Simulation summary

SnH2F2 (P2_1), free-standing 2D crystal, 2 ML / DFT (LDA) / ionization energy 6.21 eV
Hf3NbC2Si2 (P3m1), (11-20)-oriented surface, d_slab = 8.0 Å / DFT-PBEsol / surface energy 2.46 J/m2
LaHCl2 (R3m), free-standing 2D crystal, 1-layer slab / rVV10 / energy of formation -1.96 eV/atom
Mg7Pd2Ag (P3m1) / DFT-HSE06 / density of states within about 0.2 eV of the Fermi level 0.349 states/eV per atom
Pb5SSe3Te (I4mm), (100)-oriented surface, d_slab = 8.7 Å / DFT-HSE06 / electron affinity 3.41 eV
Pu (Fddd), (010)-oriented surface, d_slab = 6.9 Å / DFT-r2SCAN / density of states within about 0.2 eV of the Fermi level 2.732 states/eV per atom
ZrSnS2Te2 (P-3m1), neutral H_i center, 24-atom host supercell, chemical potentials taken from the elemental phases / PET-OMat-S (machine-learned potential) (remark: doubtful: it includes the strain energy of another functional's geometry) / defect formation energy 0.49 eV
Cd3Se2Te (Imm2) / HISS / calculated smallest direct gap 1.641 eV
Ca2AgZn2P3 (P6_3/mmc), neutral Vac_Ag center, periodic cell with 48 atoms / SOGGA11-X / calculated widest gap near the Fermi level 1.055 eV / calculated gap between filled and empty levels 0.000 eV
Ca3Ag3As2P (P-62m) / MACE-MPA-0+D3(BJ) (machine-learned potential) / bulk modulus 75 GPa
NiAl6 (R-3) / DFT (LDA) / density of states within about 0.4 eV of the Fermi level 0.367 states/eV per atom
Hf6CrSnPb (P-6) / PET-OMat-S (machine-learned potential) / energy of formation -0.16 eV/atom
Sc3PtNi2 (P4/mmm), Zr substituting for Sc (8-fold site), 1 in 12 / DFT-r2SCAN / lattice constant a 3.212 Å / lattice constant c 9.537 Å / mean distance from the doped site to its 8 nearest neighbours 2.711 Å / change in volume per atom 0.443 %
MgAg3Ga3 (R-3), neutral Mg interstitial, 28-atom cell / DFT-HSE06 / density of states within about 0.4 eV of the Fermi level 0.208 states/eV per atom
Ba2Y2Ge2O (I4/mmm), (100)-oriented surface, d_slab = 9.3 Å / DFT-r2SCAN / work function 2.16 eV
TlCuTiTe3 (P2_1/m), (010)-oriented surface, d_slab = 3.9 Å / DFT-HSE06 / calculated band gap 1.76 eV
Au5CuBi (P4/mmm), Ag_Cu center, 1/4 substitution / DFT-PBEsol / density of states within about 0.4 eV of the Fermi level 0.355 states/eV per atom
YbCuSb2, (100) surface slab, ~13 Å thick / MS-B86bl / work function 3.72 eV
SnGeIn4Se8 (R3m), neutral In vacancy (6-fold site), 28-atom cell, from the pure elements / DFT-HSE06 (remark: doubtful: it includes the strain energy of another functional's geometry) / defect formation energy 1.09 eV
ZrRuCo2B (P4/mmm), neutral Vac_Co center, periodic cell with 30 atoms / r²SCAN+rVV10 / density of states within about 0.4 eV of the Fermi level 0.372 states/eV per atom / spin polarisation near the Fermi level -25.78 % / net spin moment of the cell 6.306 μB / largest spin moment on one atom 1.065 μB
Pb2SnSTe2 (P3m1) / DFT-PBEsol / lowest optical phonon at the zone centre (negative if imaginary) 32.04 cm⁻¹
SrBiO2Cl (P21/m), (010) surface, 8.4 Å film / MACE-MPA-0 (machine-learned potential) / surface energy 0.49 J/m2
CeY3S6 (P2_1/m), (010)-oriented surface, d_slab = 3.9 Å / DFT-HSE06 (remark: doubtful: this k-mesh is coarse for a metal) / ionization energy 6.22 eV
LaTlI, Sc substituting for La in a sheet, 1 in 8 / DFT-HSE06 / calculated widest gap near the Fermi level 0.539 eV / calculated gap between filled and empty levels 0.539 eV